{"formula": "RhSnY", "sg": "P-62m, No. 189", "xc": "GGA-PBEsol", "phonon-limited resistivity along the most conductive direction at 300 K [μΩ cm]": 39.87, "resistivity anisotropy ρ_max/ρ_min": 1.91, "electron-phonon resistivity at 77 K in the Ziman approximation [μΩ cm]": 12.58, "temperature coefficient of the phonon-limited resistivity at 300 K [% per K]": 0.343, "Drude relaxation time at 300 K [fs]": 7.6, "plasma frequency (PBEsol) [eV]": 3.33}
{"formula": "Ru2B3", "sg": "P63/mmc", "xc": "GGA-PBEsol", "phonon-limited resistivity along the most conductive direction at 300 K [μΩ cm]": 4.45, "resistivity anisotropy ρ_max/ρ_min": 1.87, "electron-phonon resistivity at 77 K in the Ziman approximation [μΩ cm]": 0.36, "temperature coefficient of the phonon-limited resistivity at 300 K [% per K]": 0.461, "Drude relaxation time at 300 K [fs]": 40.2, "plasma frequency (PBEsol) [eV]": 4.81}
{"formula": "Li3YMg4", "sg": "P4/mmm", "xc": "r²SCAN", "phonon-limited resistivity along the most conductive direction at 300 K [μΩ cm]": 14.01}
{"formula": "FePd2Pt5", "sg": "P4/mmm, No. 123", "xc": "GGA-PBEsol", "phonon-limited resistivity along the most conductive direction at 300 K [μΩ cm]": 11.43, "mean current spin polarization ⟨P⟩ (e-ph scattering only) [%]": 43, "magnitude of the mean phonon-limited current spin polarization [%]": 43, "highest spin polarisation of the phonon-limited conductivity along any direction [%]": 44}